With vdW-DF-C09, we obtain for ZnSnCl6 (P-3) (remark: doubtful: it includes the strain energy of another functional's geometry) an energy relative to the R-3 order of 21.80 meV/atom.

With r2SCAN meta-GGA, we obtain for SrMnAl3 (Pm-3m) a longitudinal speed of sound in a polycrystal of 6.060 km/s, a transverse speed of sound in a polycrystal of 3.496 km/s and an elastic Debye temperature of 423.7 K.

With HSE06 hybrid DFT, we obtain for LiAgIn2Se4 (I-4) a computed band gap of 1.80 eV.

Calculations on Ti4CoZn3 (P4/mmm) with DFT (PBEsol) yield a bulk modulus of 140 GPa.

With DFT (PBEsol), we obtain for columbite-type CdNb2O6 a volume of 12.4 Å³/atom.

Calculations on Cu4AlInS6 (Cm) (under uniaxial strain of -1% in the [001] direction) with DFT (PBEsol) yield a volume of 18.5 Å³/atom.

With HSE06 hybrid DFT, we obtain for Sc4N2Te3 (Pnma) (uniaxial strain ∥ [100]: +3%, transverse dimensions constant) a mean distance to the nearest neighbour of 2.346 Å, a shortest distance from Sc to its first shell of neighbours of 2.023 Å and a longest distance from Sc to its first shell of neighbours of 2.112 Å.

Calculations on B2 YSb with AM05+SOC yield a density of states within about 0.2 eV of the Fermi level of 0.883 states/eV per atom.

Calculations on VSe2 (P-3m1) (NSP calculation) with MS-PBEl (remark: doubtful: it includes the strain energy of another functional's geometry) yield an energy relative to the ferromagnetic start of 102.0 meV per V atom.

Calculations on Sr2Bi2O7 (C2/m) with r2SCAN meta-GGA yield an electron effective mass of 0.50 m_e.

Calculations on Rh3Au (Pm-3m) with r2SCAN meta-GGA yield a volume of 14.7 Å³/atom.

With DFT (PBEsol), we obtain for Na2IrF6 (P-31m) (at 5 GPa) a volume of 12.3 Å³/atom.